First-principles data

Calculations on orthorhombic BaHN in Pnma, no. 62 with PBEsol yield an atomic volume of 17.1 Å3/atom.

With HSE06, we obtain for monoclinic AlGaTe3 in Cc, no. 9 (-2% (100) biaxial strain) an atomic volume of 31.4 Å3/atom.

Calculations on orthorhombic Ca2ZnNi2 in Immm, no. 71 with r2SCAN yield an atomic volume of 18.9 Å3/atom.

Calculations on rhombohedral AgCuBr6 in R-3, no. 148 with PBEsol yield an atomic volume of 25.8 Å3/atom.

With LDA, we obtain for NbCo3Al2 in P4/mmm an atomic volume of 11.8 Å3/atom.

Calculations on Cs2HfCl4Br2 in C2/m (+1% biaxial strain in the (100) plane) with optB88-vdW yield an atomic volume of 32.5 Å3/atom.

Calculations on orthorhombic Pd3MgO6 in Cmmm, no. 65 with PBEsol yield an atomic volume of 10.9 Å3/atom.

With LDA, we obtain for KNa2P in Fm-3m an atomic volume of 21.6 Å3/atom.